{"compound": "Cl5 La1 Tl2", "space_group": "Pnma", "method": "r²SCAN+rVV10", "calculated electronic band gap [eV]": 3.58}